PET-OMat-S (machine-learned potential) predicts that an Al-for-Ga substitution in Mn2ZnGa (space group P4/mmm) (1 of 8 replaced) has an energy of substitution of -0.17 eV. r2SCAN+SOC gives a Cd-for-Hg substitution in CuHg2GaSe4 (space group I-42m) (1 of 8 replaced) (remark: doubtful: it includes the strain energy of another functional's geometry) an energy of substitution of -0.92 eV. LDA predicts that Hf substituting for Ta (next to 4 Ta and 4 W) in Ta4W3 (space group R-3m) (1 in 16) (remark: doubtful: it includes the strain energy of another functional's geometry) has an energy of substitution of 0.55 eV. r2SCAN+SOC gives S substituting for As (site 4 of 5) in In7GaAs5Sb3 (space group Pm) (1 in 10) (remark: doubtful: it includes the strain energy of another functional's geometry) an energy of substitution of 0.04 eV. HSE predicts that a Sn-for-Al substitution in Ni5Al (space group Cmmm) (1 of 6 replaced) (remark: doubtful: it includes the strain energy of another functional's geometry) has an energy of substitution of 1.22 eV. HSE predicts that a Ca-for-Mg substitution (next to 10 Mg and 2 Ni) in Mg5Ni (space group P-62m) (1 of 30 replaced) has an energy of substitution of 0.59 eV. PET-OMat-S+D3(BJ) (machine-learned potential) predicts that a Br-for-Se substitution (next to 3 Hf) in Hf2ZrS4Se2 (space group P3m1) (1 of 8 replaced) has an energy of substitution of -0.45 eV. optB88-vdW predicts that a Cd-for-Ga substitution (site 2 of 3) in Ca2PtPd3Ga4 (space group C222) (1 of 12 replaced) (remark: doubtful: it includes the strain energy of another functional's geometry) has an energy of substitution of 0.48 eV. r²SCAN predicts that a W-for-Ti substitution in TiNb6Ga (space group Amm2) (1 of 4 replaced) has an energy of substitution of 0.45 eV. LDA predicts that a C-for-N substitution (site 4 of 6) in AlB2N3 (space group Pm) (1 of 36 replaced) (remark: doubtful: it includes the strain energy of another functional's geometry) has an energy of substitution of 4.86 eV. r2SCAN+D3(BJ) predicts that a Cu-for-Pb substitution in BaPb2C2O6F2 (space group R-3m) (1 of 8 replaced) has an energy of substitution of 3.03 eV. HSE predicts that a Sn-for-Ge substitution in Ge2As2Te5 (space group P-3m1) (1 of 8 replaced) (remark: doubtful: it includes the strain energy of another functional's geometry) has an energy of substitution of -0.31 eV. MACE-MPA-0 (machine-learned potential) predicts that Zn substituting for Ga in Ga2Ti2O7 (space group P21/c) (1 in 8) has an energy of substitution of 1.84 eV. GGA-PBEsol predicts that a Pb-for-Zr substitution (6-fold site) in Zr3AlC2 MAX phase (1 of 18 replaced) has an energy of substitution of 7.58 eV. MACE-MPA-0 (machine-learned potential) predicts that a Br-for-S substitution (site 3 of 5) in ordered Mg0.125Zn0.875S0.625Se0.375 (space group Cm) (1 of 10 replaced) has an energy of substitution of 0.33 eV. r2SCAN+rVV10 gives a Br-for-I substitution in AgHgSI (space group P212121) (1 of 8 replaced) an energy of substitution of -0.19 eV. SOGGA predicts that a Hf-for-Zr substitution in ZrAgIn2 (space group P4/mmm) (1 of 8 replaced) (remark: doubtful: it includes the strain energy of another functional's geometry) has an energy of substitution of 0.50 eV. HSE gives a Mo-for-Zr substitution (site 3 of 3) in ordered Hf0.5Zr1.5CN (space group Pmm2) (1 of 12 replaced) an energy of substitution of 2.71 eV. SOGGA predicts that a C-for-In substitution (site 2 of 2) in In2Te5 (space group P1) (1 of 8 replaced) (remark: doubtful: it includes the strain energy of another functional's geometry) has an energy of substitution of 4.50 eV. optPBE-vdW gives Bi substituting for Fe in FeNiSnO4 (space group Imma) (1 in 4) (remark: doubtful: it includes the strain energy of another functional's geometry) an energy of substitution of 1.19 eV. PET-OMAD-S (machine-learned potential) predicts that a La-for-Sr substitution in SrNbNO2 (space group P4mm) (1 of 8 replaced) has an energy of substitution of 0.82 eV. GGA-PBEsol gives Te substituting for In in chalcopyrite CuInSe2 (space group I-42d) (1 in 8) an energy of substitution of 2.45 eV. SevenNet-l3i5 (machine-learned potential) predicts that a Rh-for-Ti substitution in Cu3Au-type TiIr3 (1 of 8 replaced) has an energy of substitution of 2.96 eV. r2SCAN+D3(BJ) gives Nb substituting for Ti (next to 3 Se and 3 Te) in Ti2Pd3Te8Se2 (space group P3m1) (1 in 6) an energy of substitution of 1.36 eV. HSE predicts that a S-for-N substitution (site 5 of 6) in HfZr4NbN6 (space group P3m1) (1 of 18 replaced) has an energy of substitution of 1.77 eV. r2SCAN+SOC gives a Ti-for-Sc substitution in Sc4Ir7Ge6 (space group Im-3m) (1 of 8 replaced) an energy of substitution of 1.23 eV. LDA gives an In-for-Al substitution in LaYAl2 (space group P4/mmm) (1 of 16 replaced) (remark: doubtful: it includes the strain energy of another functional's geometry) an energy of substitution of -0.26 eV. BEEF-vdW predicts that a W-for-vanadium substitution in Ti3VC2P2 (space group P3m1) (1 of 4 replaced) (remark: doubtful: it includes the strain energy of another functional's geometry) has an energy of substitution of 0.49 eV. GGA-PBEsol gives Ga substituting for Hg (site 1 of 2) in BeHg6Te7 (space group R3) (1 in 12) (remark: doubtful) an energy of substitution of -0.04 eV. PET-OMat-S (machine-learned potential) predicts that a Cd-for-In substitution in Cu6InO8 (space group Fm-3m) (1 of 4 replaced) has an energy of substitution of 2.00 eV. TM predicts that Zn substituting for Ga in Sc5Ga2Te (space group Fmmm) (1 in 8) (remark: doubtful: it includes the strain energy of another functional's geometry) has an energy of substitution of 0.84 eV. MACE-MPA-0 (machine-learned potential) gives Ni substituting for In in TiAl3-type Pd3In (space group I4/mmm) (1 in 8) an energy of substitution of 2.05 eV.